Simulation summary

Task: estimate the rev-vdW-DF2//r²SCAN+rVV10 result for the reaction HfCp2Me2 → Hf(C5H5)Me2* + C5H5* (HfCp2Me2 = bis(cyclopentadienyl)dimethylhafnium) at a full inhibitor layer of butanethiol (bound by BuSH → C4H9S* + ½ H2; 5.7 per nm²) on Ru (0001), bare (1.57 nm² supercell) (remark: not checked against measurements; a surface atom is drawn up, over an unknown barrier; from a constrained structure, not a true saddle).
Answer: energy of the transition state with respect to the separated reactants 6.39 eV and activation barrier from the adsorbed state 6.87 eV

Task: estimate the optB88-vdW//r²SCAN+rVV10 result for the reaction Mo(PhEt)2 → C16H19Mo* + H* (by C-H scission; Mo(PhEt)2 = bis(ethylbenzene)molybdenum) at a full inhibitor layer of aniline (bound by aniline → C6H6N* + ½ H2; 2.7 per nm²) on W (110), bare (1.48 nm² supercell) (remark: not checked against measurements).
Answer: activation barrier from the adsorbed state 1.45 eV

Task: estimate the transition-state theory on r²SCAN+rVV10 result for the reaction ZrCl4 → ZrCl3* + Cl* at a full inhibitor layer of butanethiol (bound by BuSH → C4H9S* + ½ H2; 5.6 per nm²) on clean TiN (100) facet (at a gas pressure of 10 Pa, in a 1.78 nm² simulation cell) (remark: not checked against measurements; from a constrained structure, not a true saddle; other bonds change too; the inhibitors move aside, over an unknown barrier; the reference layer relaxed to a lower form; the top is only an upper limit; the top may be a constrained point on the way into the layer; with estimated vibrations).
Answer: base-10 logarithm of the per-site net rate in s⁻¹ at 150 °C, assuming no competing reactions -32.2, base-10 logarithm of the per-site net rate in s⁻¹ at 250 °C, assuming no competing reactions -26.2 and base-10 logarithm of the per-site net rate in s⁻¹ at 350 °C, assuming no competing reactions -22.1

Q: What does optB88-vdW//r²SCAN+rVV10 give for tetrakis(dimethylamido)hafnium adsorbed on a full inhibitor layer of aniline (bound by aniline → C6H6N* + H*; 1.7 per nm²), less one molecule per cell, on clean a-HfO2 surface (1.19 nm² supercell) (remark: not checked against measurements; one patch of a glass that a learned potential made; the reference layer relaxed to a lower form)?
A: The adsorption energy for molecular (undissociated) adsorption, negative if favorable is -2.99 eV.

Q: What does ωB97M-V//r²SCAN+rVV10 give for H2 adsorbed on O-Ru(EtCp)*-modified a-Al2O3 (7.2 OH per square nanometre), the chemisorbed product of O-H* + Ru(EtCp)(NC4H4) → O-Ru(EtCp)* + pyrrole (1.11 nm² supercell) (remark: not checked against measurements; one patch of a glass that a learned potential made; the precursor's own reaction is doubtful; the reference surface relaxed to a lower form; the slab has a lower form)?
A: The adsorption energy for molecular (undissociated) adsorption, negative if favorable is -0.30 eV.

Q: What does RPBE//r²SCAN+rVV10 give for (1-ethyl-1,4-cyclohexadiene)(ethylbenzene)ruthenium adsorbed on bare Cu(111) (1.48 nm² cell) (remark: not checked against measurements)?
A: The adsorption energy for molecular (undissociated) adsorption, negative if favorable is 0.67 eV.

Task: estimate the transition-state theory on rev-vdW-DF2//r²SCAN+rVV10 result for the reaction Ru(PhEt)(Et-chd·H)* + H2 → RuH(PhEt)* + Et-chd·H2 on hydroxylated monoclinic ZrO2(-111), with 4.5 bridging OH per nm², carrying the product of O-H* + Ru(PhEt)(Et-chd) → O-Ru(PhEt)(Et-chd·H)* (at a gas pressure of 10 Pa, in a 1.33 nm² simulation cell) (remark: not checked against measurements; a lower path may exist; its electronic state is in doubt; the saddle may be that of another motion; with estimated vibrations).
Answer: Arrhenius activation energy for reaction from the adsorbed state (250 °C) 1.51 eV, log10(k/s⁻¹) from the adsorbed state at 250 °C -0.6, log10 of the backward rate constant (s⁻¹) at 250 °C -1.6 and base-10 logarithm of the reactive sticking coefficient, 250 °C -13.5

Task: estimate the transition-state theory on optB88-vdW//r²SCAN+rVV10 result for the reaction HfCl4 → HfCl3* + Cl* at a full inhibitor layer of (dimethylamino)trimethylsilane (bound by SiMe3(NMe2) + H* → SiC3H9* + C2H7N; 2.8 per nm²) on wurtzite-type CoO(0001) surface with a bridging OH coverage of 5.7 nm⁻² (model of the native oxide of Co) (at a gas pressure of 10 Pa, in a 1.40 nm² simulation cell) (remark: not checked against measurements; a product has no bond to the surface, and might desorb; a surface atom is drawn up, over an unknown barrier; the product can fall back, so it assumes a further step that takes 1 s; this method nearly closes the oxide's gap; with estimated vibrations).
Answer: base-10 logarithm of the per-site net rate in s⁻¹ at 150 °C, assuming no competing reactions -15.7, base-10 logarithm of the per-site net rate in s⁻¹ at 250 °C, assuming no competing reactions -12.9 and base-10 logarithm of the per-site net rate in s⁻¹ at 350 °C, assuming no competing reactions -11.1